Computed values

| Crystal | Space group | System | Theory | Remark | Result |
|---|---|---|---|---|---|
| TiTa2NbC4 | I-4m2 | (100) surface, 11.0 Å film | r²SCAN | - | density of states within about 0.2 eV of the Fermi level 0.402 states/eV per atom |
| IrRh2Zn | I4/mmm | (100) face, 3.8 Å thick | LDA | - | density of states within about 0.2 eV of the Fermi level 1.216 states/eV per atom |
| Ca4Al2N | - | (110) film, about 8 Å thick (on the ordered crystal's own axes), with Sr for the outermost Ca | HSE06 | - | density of states within about 0.2 eV of the Fermi level 0.310 states/eV per atom |
| ZrCoC | P-62m | (10-10) face, 5.1 Å thick | r2SCAN+rVV10 | - | density of states within about 0.2 eV of the Fermi level 0.471 states/eV per atom; largest spin moment on one atom 1.655 μB |
| Ti4In | Immm | (010) face, 5.8 Å thick | HSE06 | - | density of states within about 0.2 eV of the Fermi level 0.841 states/eV per atom |
| V3Cr | Immm | - | r²SCAN | - | density of states within about 0.2 eV of the Fermi level 1.175 states/eV per atom; mean Fermi velocity 3.375 10⁵ m/s |
| Hf2RuRh | Fm-3m | (110) face, 4.6 Å thick | r²SCAN | doubtful | density of states within about 0.2 eV of the Fermi level 0.611 states/eV per atom |
| Sc4HfN5 | Immm | (010) face, 4.5 Å thick | HSE06 | - | density of states within about 0.2 eV of the Fermi level 0.305 states/eV per atom |
| Ag4Zn | C2/m | (001) face, 9.0 Å thick | r²SCAN | doubtful | density of states within about 0.2 eV of the Fermi level 0.288 states/eV per atom |
| Mn3FeNi2 | P4/mmm | (110) surface, 8.1 Å film | r²SCAN | - | density of states within about 0.2 eV of the Fermi level 0.425 states/eV per atom; spin polarisation near the Fermi level -24.03 %; largest spin moment on one atom 3.890 μB |
| Ni2AgSn | Ama2 | (010) face, 9.6 Å thick | WC | - | density of states within about 0.2 eV of the Fermi level 0.823 states/eV per atom |
| CuNiO2 | - | (100) film, thickness: approx. 7 Å, indexing: ordered cell | BEEF-vdW | - | density of states within about 0.2 eV of the Fermi level 0.257 states/eV per atom; spin polarisation near the Fermi level 48.24 %; largest spin moment on one atom 1.225 μB |
| Ca8Mg2Rh | - | (001) film, ~13 Å thick, indexed on the ordered crystal's axes, outermost Ca replaced by Li | HSE06 | - | density of states within about 0.2 eV of the Fermi level 0.647 states/eV per atom |
| YRhGe | Pnma | (110) face, 9.1 Å thick | HISS | doubtful: the cells may differ in a second way, such as a distortion that only some of them made, so their differences needn't come from the stated change | density of states within about 0.2 eV of the Fermi level 0.430 states/eV per atom |
| Zr2Mo2C3 | R3m | (11-20) face, 7.9 Å thick | PBEsol | - | density of states within about 0.2 eV of the Fermi level 0.680 states/eV per atom |
| Ni2AuSn2 | P3m1 | - | HSE06 | - | density of states within about 0.2 eV of the Fermi level 0.287 states/eV per atom |
| Ba3Al4 | Immm | - | LDA | - | density of states within about 0.2 eV of the Fermi level 1.050 states/eV per atom |
| Mn3Si4 | I4/mmm | - | r²SCAN | - | density of states within about 0.2 eV of the Fermi level 0.388 states/eV per atom; spin polarisation near the Fermi level -71.84 %; largest spin moment on one atom 0.879 μB |
| Ni6GeTe2 | I4mm | - | optPBE-vdW | - | density of states within about 0.2 eV of the Fermi level 0.603 states/eV per atom |
| In2Se | P63/mmc | - | r2SCAN+SOC | - | density of states within about 0.2 eV of the Fermi level 0.301 states/eV per atom |
| MnRh2Al | Fm-3m | (110) surface, 8.4 Å film | r2SCAN+rVV10 | - | density of states within about 0.2 eV of the Fermi level 0.591 states/eV per atom; spin polarisation near the Fermi level 27.61 %; largest spin moment on one atom 4.196 μB |
| SrRhGa | P4/nmm | (101) surface, 7.5 Å film | HSE06 | - | density of states within about 0.2 eV of the Fermi level 0.547 states/eV per atom |
| Nb2WMo | - | (110) film, thickness ~9 Å, Ta replacing the outermost Mo atoms | r²SCAN | - | density of states within about 0.2 eV of the Fermi level 0.835 states/eV per atom |
| MgScZr | P4/nmm | (100) surface, 8.0 Å film | TASK | - | density of states within about 0.2 eV of the Fermi level 1.033 states/eV per atom |
| Mg2PtAg3O6 | - | (010) film, ~14 Å thick ({11-20} of the parent hexagonal lattice), outermost Mg replaced by Ba | PBEsol | - | density of states within about 0.2 eV of the Fermi level 0.568 states/eV per atom |
| Pd5Au | Cmmm | - | PBEsol | - | density of states within about 0.2 eV of the Fermi level 1.783 states/eV per atom; shear modulus (Hill average) 50.40 GPa; Young's modulus (Hill average) 139.4 GPa; Poisson's ratio (Hill average) 0.383; longitudinal speed of sound in a polycrystal 4.441 km/s; transverse speed of sound in a polycrystal 1.932 km/s |
| Rh3Ni | I4/mmm | - | HSE06 | - | density of states within about 0.2 eV of the Fermi level 0.670 states/eV per atom; spin polarisation near the Fermi level -27.37 %; largest spin moment on one atom 1.195 μB |
| CsNa2Bi | P-3m1 | (10-10) face, 9.7 Å thick | LDA | - | density of states within about 0.2 eV of the Fermi level 0.208 states/eV per atom |
| Heusler ScPd2In | Fm-3m | (110) face, 9.2 Å thick | r²SCAN | - | density of states within about 0.2 eV of the Fermi level 0.450 states/eV per atom |
| SrPdCuGe2 | I-4m2 | (100) face, 4.3 Å thick | PBEsol | - | density of states within about 0.2 eV of the Fermi level 0.495 states/eV per atom |
| BaMgZn2Ga2 | P-3m1 | (11-20) surface, 6.6 Å film | r²SCAN | - | density of states within about 0.2 eV of the Fermi level 0.327 states/eV per atom |
| MgNi2H3 | Cmce | (110) surface, 4.0 Å film | EV93 | - | density of states within about 0.2 eV of the Fermi level 0.329 states/eV per atom |